1. Hf(OtBu)4 adsorbed on bare W(110), intact molecule, surface coverage 0.67 nm^-2: rev-vdW-DF2 shortest interfacial Hf-W bond, adsorbate Hf to substrate W 2.78 angstrom